Computed values

Q: What does LDA give for a slab cut parallel to the (100) plane of MgMnGe (magnesium manganese germanide) (roughly 8 Å in thickness, outermost Mg sites occupied by Ga)?
A: The calculated energy gap is 0.00 eV.

Q: What does LDA give for a (10-10)-oriented surface of Ca-Au-Al compound CaAuAl [#189] (18.5 Å slab)?
A: The calculated energy gap is 0.00 eV.

Task: estimate the PBEsol result for the Co-Cu-Sn compound CoCuSn$_3$ [#186].
Answer: calculated energy gap 0.00 eV

Q: What does mBJ give for LuHOSe [#11]?
A: The calculated energy gap is 3.48 eV.

Q: What does LDA give for Fr$_2$AsOF$_5$ (100) [#107] (6.4 Å slab)?
A: The calculated energy gap is 3.48 eV.

Task: estimate the HSE06+D3(BJ) result for a free-standing 2D crystal of N$_2$SI$_2$ [#14] (number of layers: 2).
Answer: calculated energy gap 2.72 eV

Q: What does HSE06 give for In$_2$MgPo$_4$ (101) [#121] (17.1 Å slab)?
A: The calculated energy gap is 0.92 eV.

Q: What does GAM give for the (10-10) surface of Pd2Ag7 [P-31m] (4.3 Å film)?
A: The calculated energy gap is 0.00 eV.

Task: estimate the r2SCAN result for Co2NiGa3 [P4/mmm].
Answer: calculated energy gap 0.00 eV

Task: estimate the PBEsol result for the Mg-Pt-In-Al compound Mg$_4$Pt$_2$InAl [#187].
Answer: calculated energy gap 0.00 eV

Task: estimate the HISS result for a (10-10)-oriented surface of CdSn$_3$Se$_4$ (cadmium tin selenide) [#166] (4.8 Å slab).
Answer: calculated energy gap 0.96 eV

Q: What does r2SCAN+SOC give for the (11-20) surface of HfNbCSn [P-3m1] (4.9 Å film)?
A: The calculated energy gap is 0.00 eV.

Task: estimate the HSE12s result for KBaBi [P63/mmc].
Answer: calculated energy gap 0.31 eV

Task: estimate the PBEsol result for a (11-20) film of BaSrCuGe (about 9 Å thick (on the ordered crystal's own axes)).
Answer: calculated energy gap 0.00 eV

Task: estimate the PBEsol result for chi-Fe$_5$C$_2$ (001) (9.7 Å slab).
Answer: calculated energy gap 0.00 eV

Task: estimate the PBEsol result for RuPt$_4$NiSi$_4$ (ruthenium platinum nickel silicide) [#6].
Answer: calculated energy gap 0.00 eV

Task: estimate the r2SCAN+D3(BJ) result for a free-standing 2D crystal of ZrHfS$_2$Te$_2$ [#12] (number of layers: 2).
Answer: calculated energy gap 0.00 eV

Task: estimate the HSE06 result for AlB$_3$P$_2$As$_2$ (11-20) [#156] (8.4 Å slab).
Answer: calculated energy gap 1.03 eV

Q: What does HSE06 give for the Pd-Ag-Zn compound PdAgZn$_2$ [#123]?
A: The calculated energy gap is 0.00 eV.

As measured, Ga0.5In0.5As (alloy) has a band gap of 0.8 eV (polycrystal, 100 K, direct, n = 5e16 to 2.5e18 cm-3, photoconductivity).
Task: estimate the r2SCAN+SOC result for a (11-20)-oriented surface of InGaAs$_2$ (indium gallium arsenide) [#166] (3.9 Å slab).
Answer: calculated energy gap 0.00 eV

Q: What does HSE06 give for the Sr-Mg-Zn compound Sr$_2$MgZn [#225]?
A: The calculated energy gap is 0.00 eV.

Task: estimate the PBEsol result for Fr5Br2I3 [C2/m].
Answer: calculated energy gap 3.49 eV

Task: estimate the GW (G0W0 from r2SCAN) result for Al$_3$As$_2$Sb (10-10) [#186] (7.1 Å slab).
Answer: calculated energy gap 2.07 eV

Task: estimate the r2SCAN result for lithium niobite (11-20) [#160] (7.2 Å slab).
Answer: calculated energy gap 0.55 eV

Q: What does r2SCAN give for a (100)-oriented surface of Mg-Ir-Zn compound MgIrZn$_2$ [#139] (7.6 Å slab)?
A: The calculated energy gap is 0.00 eV.

Q: What does HSE06 give for Zn$_2$In$_2$La$_2$TeSe$_5$ [#6]?
A: The calculated energy gap is 1.63 eV.

Q: What does HSE06 give for Ba5Ta3NbO15 [P3m1]?
A: The calculated energy gap is 4.54 eV.

Q: What does LDA give for InAlZn$_2$Rh$_2$Ir$_2$ [#111]?
A: The calculated energy gap is 0.00 eV.

Q: What does BEEF-vdW give for Ti2CoAu [P21/m]?
A: The calculated energy gap is 0.00 eV.

Q: What does HSE06 give for a slab cut parallel to the (10-10) plane of Ca-Cu compound Ca$_2$Cu$_3$ (ca. 11 Å thick)?
A: The calculated energy gap is 0.00 eV.

Q: What does HSE12s give for the Ag-Cu-In compound Ag$_2$CuIn$_4$ [#12]?
A: The calculated energy gap is 0.00 eV.

Q: What does HSE06 give for YGe$_2$NbO$_6$ (010) [#38] (12.4 Å slab)?
A: The calculated energy gap is 3.75 eV.